TiRu4Al3 [I4/mmm] was studied in N12, where its mean density of states in a window of roughly ±0.2 eV centred on EF equals 0.761 states/eV per atom.
Hf4N [Cmmm] was studied in HISS, where its mean density of states in a window of roughly ±0.2 eV centred on EF equals 0.243 states/eV per atom.
TiRhPdAg [Pmmm, no. 47] (cell parameters taken from ZrRhPdAg) was studied in optPBE-vdW, where its mean density of states in a window of roughly ±0.2 eV centred on EF equals 0.482 states/eV per atom and its Fermi velocity averaged over the Fermi surface equals 2.504 10⁵ m/s.
Hf2TiN2 [R3m, no. 160] (cell parameters taken from Hf2ZrN2) was studied in TPSS, where its mean density of states in a window of roughly ±0.2 eV centred on EF equals 0.703 states/eV per atom.
Mg4SnSb [P4/mmm] was studied in HISS+SOC (remark: doubtful), where its mean density of states in a window of roughly ±0.2 eV centred on EF equals 0.382 states/eV per atom.
Within rVV10, Nb2Se [P4/nmm, no. 129] is found to have a mean density of states in a window of roughly ±0.2 eV centred on EF of 0.661 states/eV per atom, a modulus of rigidity (Hill average) of 40.70 GPa, a VRH Young's modulus of 103.7 GPa, a C11 of 218.4 GPa, a C12 of 98.61 GPa and a C13 of 28.84 GPa.
LaCu2Ga3 [P6/mmm, no. 191] (+1.6% biaxial strain in (10-10), no Poisson relaxation) was studied in r2SCAN+SOC, where its mean density of states in a window of roughly ±0.2 eV centred on EF equals 0.287 states/eV per atom, its total energy per atom referenced to zero strain equals 6.101 meV atom⁻¹ and its mean in-plane stress (negative in compression) equals 3.394 GPa.
Within optB88-vdW, CdCo2P2 [I4/mmm, no. 139] ((100)-plane biaxial strain: -0.75%) is found to have a mean density of states in a window of roughly ±0.2 eV centred on EF of 0.682 states/eV per atom, a total energy per atom referenced to zero strain of 1.128 meV atom⁻¹ and a mean in-plane stress (negative in compression) of -1.717 GPa.
zinc-blende SnGe (pressure: 1 GPa) was studied in r2SCAN meta-GGA, where its mean density of states in a window of roughly ±0.2 eV centred on EF equals 0.012 states/eV per atom.
Within rVV10, Sn2Hg2STe2Se [Pm, no. 6] is found to have a mean density of states in a window of roughly ±0.2 eV centred on EF of 0.385 states/eV per atom.
RhCu2Al [P4/mmm, no. 123] was studied in HSEsol, where its mean density of states in a window of roughly ±0.2 eV centred on EF equals 0.180 states/eV per atom and its Fermi velocity averaged over the Fermi surface equals 8.392 10⁵ m/s.
Lu3NbN4 [Cmmm, no. 65] (cell parameters taken from Sc3NbN4) was studied in DFT (PBEsol), where its mean density of states in a window of roughly ±0.2 eV centred on EF equals 0.219 states/eV per atom.
MgHfZnGa [Pmmm] was studied in r2SCAN meta-GGA, where its mean density of states in a window of roughly ±0.2 eV centred on EF equals 0.313 states/eV per atom and its Fermi velocity averaged over the Fermi surface equals 6.637 10⁵ m/s.
PtAlSi [F-43m] (on the lattice of PtGaSi) was studied in HSE06 hybrid DFT, where its mean density of states in a window of roughly ±0.2 eV centred on EF equals 0.290 states/eV per atom and its Fermi velocity averaged over the Fermi surface equals 10.51 10⁵ m/s.
Within DFT (PBEsol), TiNbNi2Zn2 [P-3m1] (-2% uniaxial strain along [1-100]) is found to have a mean density of states in a window of roughly ±0.2 eV centred on EF of 0.428 states/eV per atom, a total energy per atom referenced to zero strain of 4.305 meV atom⁻¹ and an axial stress under uniaxial loading (tensile positive) of -5.281 GPa.
WReS4 [P-6m2, no. 187] was studied in DFT-LDA, where its mean density of states in a window of roughly ±0.2 eV centred on EF equals 0.608 states/eV per atom.
Within r2SCAN+rVV10, Ru2RhPt [P2/m, no. 10] (remark: doubtful: the average over energy may be far from the value at the Fermi level itself, and can even change the other way) is found to have a mean density of states in a window of roughly ±0.2 eV centred on EF of 1.163 states/eV per atom.
Within DFT (PBEsol), Sn5GeSi3C [Cm, no. 8] (pressure: 0.5 GPa) is found to have a mean density of states in a window of roughly ±0.2 eV centred on EF of 0.067 states/eV per atom.
Within HSE06 hybrid DFT, Ag2CuSbTe4 [I-42m, no. 121] is found to have a mean density of states in a window of roughly ±0.2 eV centred on EF of 0.063 states/eV per atom.
Within HSE06 hybrid DFT, In4GaAsSb4 [R3m, no. 160] is found to have a mean density of states in a window of roughly ±0.2 eV centred on EF of 0.021 states/eV per atom.
Within r2SCAN+D3(BJ), PdTa2S4Se2 [C2/m, no. 12] is found to have a mean density of states in a window of roughly ±0.2 eV centred on EF of 0.158 states/eV per atom.
Within SOGGA11, VMo3N4 [P-6m2, no. 187] (under +1.2% shear between [0001] and [1-100]) is found to have a mean density of states in a window of roughly ±0.2 eV centred on EF of 0.369 states/eV per atom.
Zr3N2 [R-3m] was studied in r2SCAN meta-GGA, where its mean density of states in a window of roughly ±0.2 eV centred on EF equals 0.426 states/eV per atom.
Within r2SCAN meta-GGA, Ti2CuGe [P4/mmm, no. 123] is found to have a mean density of states in a window of roughly ±0.2 eV centred on EF of 0.914 states/eV per atom and a Fermi velocity averaged over the Fermi surface of 2.654 10⁵ m/s.
Within WC, NbAg4 [I4/m, no. 87] ((001)-plane biaxial strain: -3%) is found to have a mean density of states in a window of roughly ±0.2 eV centred on EF of 0.820 states/eV per atom.
Within rSCAN, HfNbV2C4 [P2/m] is found to have a mean density of states in a window of roughly ±0.2 eV centred on EF of 0.452 states/eV per atom.
AgVGe [P4/nmm, no. 129] was studied in r2SCAN+D3(BJ)-ATM, where its mean density of states in a window of roughly ±0.2 eV centred on EF equals 0.820 states/eV per atom.
HfPdAgGa [F-43m, no. 216] was studied in HSE06 hybrid DFT, where its mean density of states in a window of roughly ±0.2 eV centred on EF equals 0.271 states/eV per atom, its Fermi velocity averaged over the Fermi surface equals 6.772 10⁵ m/s, its modulus of rigidity (Hill average) equals 18.25 GPa, its VRH Young's modulus equals 52.53 GPa, its C11 equals 145.0 GPa and its C12 equals 143.9 GPa.
Within DFT-LDA, Ga2As2STe5 [R3m, no. 160] is found to have a mean density of states in a window of roughly ±0.2 eV centred on EF of 0.281 states/eV per atom.
Within HSE06 hybrid DFT, HfNbW2C4 [Cmmm, no. 65] (cell parameters taken from HfNbTi2C4) is found to have a mean density of states in a window of roughly ±0.2 eV centred on EF of 0.320 states/eV per atom.
InNiSn [F-43m, no. 216] was studied in DFT (PBEsol), where its mean density of states in a window of roughly ±0.2 eV centred on EF equals 0.370 states/eV per atom, its Fermi velocity averaged over the Fermi surface equals 9.287 10⁵ m/s, its modulus of rigidity (Hill average) equals 43.51 GPa, its VRH Young's modulus equals 113.0 GPa, its C11 equals 158.5 GPa and its C12 equals 61.10 GPa.
HgPb2Sn2Te5 [Imm2, no. 44] was studied in HSE06 hybrid DFT, where its mean density of states in a window of roughly ±0.2 eV centred on EF equals 0.167 states/eV per atom.